DFT results

[HSE06+D3] AlSBr (R3m): atomic volume = 25.4 Å³ per atom
[HSE06] Ti₃Pt₄Bi₄ (I-42m), -2% biaxial strain in the (100) plane: theoretical smallest valence-to-conduction band gap at the same k-point = 1.513 eV, strain energy per atom = 8.316 meV atom⁻¹, average in-plane stress (σxx + σyy)/2 (tensile > 0) = -2.878 GPa
[r2SCAN] TiV₂CN₂ (I4/mmm): average DOS within approximately ±0.4 eV of the Fermi level = 0.628 states/eV per atom
[PBEsol] PbGe2SeTe2 (Immm) (remark: doubtful: the gap is so narrow that the bands may be inverted): directionally averaged hole effective mass (harmonic mean) = 0.058 m_0
[MACE-MPA-0 (machine-learned potential)] BeCdHgS₃ (P3m1): softest optical mode frequency at q = 0 (negative if unstable) = 27.28 cm-1
[HSE06] Mg₂InSbO₆ (R3): theoretical smallest valence-to-conduction band gap at the same k-point = 4.209 eV
[PBEsol] Pb₄Zn₂S₃Te₃ (P3m1), at 3 GPa: atomic volume = 30.9 Å³ per atom
[PBEsol] Cr4Fe2AlGa (Pmmn), -3% biaxial strain in the (010) plane, other dimensions held: strain energy per atom = 40.14 meV atom⁻¹, average in-plane stress (σxx + σyy)/2 (tensile > 0) = -20.36 GPa